Calculated properties

cubic KVBr₆ (space group No. 216) / PET-OMat-S (machine-learned potential) (remark: without LO-TO splitting) / highest phonon wavenumber at q = 0 (without LO–TO splitting) 214 cm-1
Ba2BiAsO6 (space group Fm-3m) / LDA (VWN) / average electron effective mass 0.30 mₑ
monoclinic C₆H₄ClNO (space group No. 4), (100) biaxial strain, ε = -1% / CHGNet 0.3.0+D3(BJ) (machine-learned potential) (remark: doubtful: it relaxed to a cell whose proportions differ from the given one's by over 8%) / volume 11 Å³/atom
orthorhombic CIP (space group No. 59) / DD-r2SCANH / computed Eg 4.8 eV
cubic TiCrIrZn (space group No. 216), collinear uudd ordering / DFT (PBEsol) / DOS near EF (about ±0.4 eV) 0.617 states/eV per atom / maximum local spin moment 2.525 Bohr magnetons / relative energy (ferromagnetic start = 0) 198.3 meV per Cr atom
hcp Mn (space group P63/mmc), at 10 GPa, started as hcp / DFT (PBEsol) / DOS near EF (about ±0.2 eV) 1.269 states/eV per atom / enthalpy with the P63/mmc phase taken as zero -15.01 meV atom⁻¹
orthorhombic ordered In₀.₈Al₀.₂P₀.₆Sb₀.₄ (space group No. 44) / r2SCAN+D4 (remark: doubtful: it includes the strain energy of another functional's geometry) / formation energy per atom -0.3 eV/atom
monoclinic HfTi₂N₃ (space group No. 11) / r2SCAN meta-GGA (remark: without LO-TO splitting) / highest phonon wavenumber at q = 0 (without LO–TO splitting) 607 cm-1